DFT results

- MnFe3 [No. 123]: rSCAN calculated electronic band gap 0.00 eV